Simulation summary

crystal & space group & system & experiment & theory & bulk modulus [GPa] \\
\hline
Cs$_{2}$Cu$_{2}$Br$_{5}$I & Fmm2 & - & - & PET-OMat-S (machine-learned potential) & 11 \\
CdHgBr$_{4}$ & P$\bar{4}$m2 & - & - & PBE+D3 & 15 \\
OsPAs & Pmn2$_{1}$ & - & - & MACE-MPA-0 (machine-learned potential) & 204 \\
Co$_{4}$Ag & C2 & - & - & PET-OMat-S (machine-learned potential) & 149 \\
HfZr$_{3}$C$_{2}$N$_{2}$ & Cm & - & - & PET-OMAD-S (machine-learned potential) & 231 \\
Ge$_{5}$Si$_{7}$ & Cm & - & - & GFN1-xTB (tight binding) & 79 \\
TaW & Cmmm & - & - & PET-MAD-S 1.6 (machine-learned potential) & 191 \\
TaW$_{7}$N$_{8}$ & Fmm2 & - & - & PET-OMat-S (machine-learned potential) & 359 \\
Pb$_{2}$Si$_{3}$ & Cm & - & - & PET-MAD-S 1.6 (machine-learned potential) & 56 \\
Heusler LiNi$_{2}$Sn & - & constrained to the MnNi$_{2}$Sn lattice & - & PET-OMat-S (machine-learned potential) & 97 \\
PdPtCo$_{2}$O$_{4}$ & P2/m & - & - & PET-MAD-S 1.6 (machine-learned potential) & 240 \\
La$_{2}$GeI$_{2}$ & R$\bar{3}$m & - & - & r2SCAN+D3(BJ) & 24 \\
Ni$_{2}$MgGe & Fm$\bar{3}$m & - & - & MACE-MPA-0 (machine-learned potential) & 123 \\
WZrTi$_{2}$Si$_{8}$ & Amm2 & - & - & PET-MAD-S 1.6 (machine-learned potential) & 140 \\
ReMoO6 & P4mm & - & - & GGA-PBE & 178 \\
CaCuSe2 & P4/mmm & - & - & r²SCAN & 56 \\
Pt$_{3}$PO$_{4}$F$_{3}$ & R3 & - & - & MACE-MPA-0 (machine-learned potential) & 27 \\
Mg$_{2}$PCl & R3m & - & - & MACE-MPA-0 (machine-learned potential) & 31 \\
Zn$_{3}$S$_{2}$Se & I$\bar{4}$m2 & - & - & GGA-PBEsol & 76 \\
Ba2SbNbO6 & P4/mmm & - & - & MACE-MPA-0 (machine-learned potential) & 105 \\
C15 ZrFe$_{2}$ & Fd$\bar{3}$m & - & bulk modulus = 148.2 GPa (C15 Laves, polycrystal, corrected for porosity, ultrasonic pulse-echo) & r²SCAN & 135 \\
Fe$_{2}$PdNi$_{9}$ & Cmmm & - & - & MACE-MPA-0 (machine-learned potential) & 202 \\
half-Heusler YPdBi & - & - & - & revPBE & 74 \\
Ir$_{4}$GeSi$_{3}$ & Pm & - & - & PET-OMat-S (machine-learned potential) & 198 \\
LaIn$_{3}$B$_{4}$O$_{12}$ & R32 & - & - & SevenNet-l3i5 (machine-learned potential) & 140 \\
VSi$_{3}$C$_{4}$ & P3m1 & - & - & PET-OMAD-S (machine-learned potential) & 211 \\
ZrHf$_{4}$N$_{5}$ & Immm & - & - & PET-OMAD-S (machine-learned potential) & 261 \\
CdZnCl$_{4}$ & P2/m & - & - & SevenNet-0+D3(BJ) (machine-learned potential) & 21 \\
L10 NiPt & P4/mmm & - & - & GGA-PBEsol & 249 \\
Mg$_{2}$SSe & P$\bar{4}$m2 & - & - & PET-OMat-S+D3(BJ) (machine-learned potential) & 54 \\
GaAlP$_{2}$ & P3m1 & - & - & LDA & 91 \\
Lu$_{2}$CaS$_{4}$ & Fd$\bar{3}$m & - & - & GGA-PBE & 61 \\